First-principles data

According to DFT (r2SCAN), Sc8Co2Bi (C2/m) has a volume of 21.9 Å³ per atom.
At the DFT (r2SCAN) level, Sc3CuGe3 (C2/m) shows a mean Bader basin volume (Sc) of 11.9 Å³, a mean Bader basin volume (Cu) of 15.7 Å³ and a mean Bader basin volume (Ge) of 24.6 Å³.
According to DFT (r2SCAN), perovskite CsCaH3 (Pm-3m) has an electron density of states mass of 0.99 m_e, an effective density of conduction states at 300 K of 2.5e+19 per cm³, a distance to the next conduction band of 1.35 eV, a hole mass of 1.1 m_e, a hole density of states mass of 3.9 m_e and an effective density of valence states at 300 K of 1.9e+20 per cm³.
At the DFT (r2SCAN) level, Zr6Ga2B (P-62m) shows a mean Bader basin volume (Zr) of 18.0 Å³, a mean Bader basin volume (Ga) of 24.4 Å³ and a mean Bader basin volume (B) of 17.4 Å³.
At the DFT (r2SCAN) level, NbPd12Sn3 (P4/mmm) shows a states at the Fermi level per eV per atom of its element (Nb 4d) of 0.46, a states at the Fermi level per eV per atom of its element (Pd 4d) of 0.12, a states at the Fermi level per eV per atom of its element (Sn 5s) of 0.007 and a states at the Fermi level per eV per atom of its element (Sn 5p) of 0.28.
According to r2SCAN+rVV10, Cu2Br3Cl (C2/m) has a nearest neighbours (Cu–Cl) of 2.30 Å and a nearest neighbours (Cu–Br) of 2.41 Å.
At the hybrid DFT (HSE06) level, Lu3AuO6 (P-1) shows a calculated least direct gap of 3.63 eV, a calculated band gap with spin-orbit coupling of 3.55 eV and a calculated least direct gap with spin-orbit coupling of 3.66 eV.
At the DFT (r2SCAN) level, CaCoB4 (Pbam) shows a unscreened plasma energy of free electrons of 1.90 eV, a least unscreened plasma energy over polarisations of 1.62 eV, a lowest plasmon of 20.00 eV, a sunlight absorbed by an opaque piece of 56 %, a daylight through a 10 nm film of 26 % and a width of hyperbolic range of 0.00 eV.
At the DFT (r2SCAN) level, Sr4Ca5 (I4/mmm) shows a field gradient Vzz (Sr) of -0.16 ×10²¹ V/m², a field gradient's asymmetry (Sr) of 0.94, a quadrupole coupling size (Sr) of 1.16 MHz and a highest NQR line (Sr) of 0.180 MHz.
At the DFT (r2SCAN) level, Li6Gd2UN6 (P-31m) shows a mean Bader basin volume (Li) of 3.2 Å³, a mean Bader basin volume (Gd) of 15.1 Å³, a mean Bader basin volume (U) of 15.1 Å³ and a mean Bader basin volume (N) of 18.2 Å³.
At the r2SCAN+rVV10 level, Ac2MgN2I2 (I4/mmm) shows a nearest neighbours (Mg–N) of 2.14 Å, a nearest neighbours (Ac–N) of 2.67 Å and a nearest neighbours (Mg–I) of 3.43 Å.
According to r2SCAN+rVV10 shifted to the HSE06 gap, K3ScSb2Se6 (C2/m) has a calculated onset above band gap of 0.44 eV, an onset of direct absorption at 10 per μm of 2.28 eV, a direct absorption at 589 nm of 0.012 per μm and an efficiency of an ideal solar cell 0.5 μm thick by direct absorption of 13.8 %.
According to DFT (r2SCAN), K3Tl3RuO8 (C2/m) has a sizes of spin moments (with spin-orbit coupling, Ru) of 1.22 μB.
At the hybrid DFT (HSE06) level, Ca(OH)Br (P63mc) shows a calculated band gap of 5.78 eV.
At the r2SCAN+U level, Bi2NiSbO8 (Cmmm) shows a mean Bader charge (Bi) of 2.46 e, a mean Bader charge (Ni) of 1.40 e, a mean Bader charge (Sb) of 3.03 e and a mean Bader charge (O) of -1.17 e.
At the DFT (r2SCAN) level, CaPdPt2O6 (Cmmm) shows an elastic constant (C11) of 358 GPa, an elastic constant (C12) of 166 GPa, an elastic constant (C13) of 108 GPa, an elastic constant (C22) of 324 GPa, an elastic constant (C23) of 135 GPa and an elastic constant (C33) of 323 GPa.
According to DFT (r2SCAN), BaRhAuP (P4/nmm) has an electrons per atom (filled shells, Ba 5p) of 6.0, a band centre from the Fermi level (filled shells, Ba 5p) of -14.03 eV, an electrons per atom (filled shells, Rh 4d) of 8.3, a band centre from the Fermi level (filled shells, Rh 4d) of -3.77 eV, an electrons per atom (filled shells, Au 5d) of 9.8 and a band centre from the Fermi level (filled shells, Au 5d) of -4.42 eV.
According to DFT (r2SCAN), Ni8As2P (C2/m) has a unscreened plasma energy of free electrons of 3.26 eV, a least unscreened plasma energy over polarisations of 2.67 eV, a lowest plasmon of 20.36 eV, a plasmonic quality −ε1/ε2 at 633 nm of 0.21, a sunlight absorbed by an opaque piece of 42 % and a daylight through a 10 nm film of 29 %.
At the r2SCAN+rVV10 shifted to the HSE06 gap level, AgB2AsO6 (C2/c) shows a refractive index at 589 nm (at 47° from a) of 1.76, a refractive index at 589 nm (along b) of 1.80 and a refractive index at 589 nm (at 26° from c) of 1.82.
At the DFT (r2SCAN) level, Sc4SbP2 (Cmcm) shows an interband ε2 (3 eV) of 12 and an interband ε2 (5 eV) of 8.6.
According to DFT (r2SCAN), CaHf7O15 (P-1) has a volume of 11.8 Å³ per atom.
At the r2SCAN shifted to the HSE06 gap level, tetragonal Tb2Ge2O7 (remark: 4f levels left out) shows an onset of direct absorption at 1 per μm of 5.77 eV, a calculated onset above band gap of 0.02 eV, an onset of direct absorption at 10 per μm of 6.66 eV, a direct absorption at 589 nm of 0.00 per μm and an efficiency of an ideal solar cell 0.5 μm thick by direct absorption of 0.0 %.
According to r2SCAN+U, Na2UO2(BO3) (Cmcm) has a bulk modulus of 76 GPa.
At the DFT (r2SCAN) level, Co7Ru (Fm-3m) shows an interband ε2 (3 eV) of 18 and an interband ε2 (5 eV) of 4.9.